DFT results

HSE06 gives the Si_Hf-Al_Hf complex in hafnium(IV) oxide in Pca2₁ (ground-state structure at each charge state q) (remark: not checked against measurements) an E(1−/3−) - E_VBM of 5.19 eV, a shift per unit pressure of the (-1/-3) defect level measured from the valence band edge, E_T − E_V of 25 meV/GPa and a pressure coefficient of E_C − ε(-1/-3) of -16 meV/GPa.

HSE06 gives the Cᵢ-Sc_Si complex in 4H-carborundum in P6₃mc (quasi-cubic Si site, spin moment 0 μB in charge state +1 and 1 μB in charge state 0) an E(1+/0) - E_VBM of 1.59 eV and an E_CBM - E(1+/0) of 1.55 eV.